Within RPBE on rescaled r²SCAN geometries, the V_Al–P complex in Al$_{3}$Ru$_{2}$ (I4/mmm, #139) (symmetry-distinct Al site of lowest energy, 5 P–Ru and 5 P–Al contacts) (remark: not checked against measurements) is found to have a binding energy of interstitial P to the vacancy (positive if they attract, without zero-point energy) of 5.30 eV and a binding energy of interstitial P to the vacancy (positive if they attract, with zero-point energy from r2SCAN) of 5.33 eV.
Within RPBE on rescaled r²SCAN geometries, the V_Au–P complex in purple gold (Fm$\bar{3}$m, #225) (nearest neighbors of P: 8 Al) (remark: not checked against measurements; the lowest interstitial has a host atom off its site, which may take a high barrier to reach; in the undisturbed crystal it would dissolve less, bind to vacancies more strongly and perhaps move faster) is found to have a binding energy of interstitial P to the vacancy (positive if they attract, without zero-point energy) of 3.26 eV and a binding energy of interstitial P to the vacancy (positive if they attract, with zero-point energy from r2SCAN) of 3.26 eV.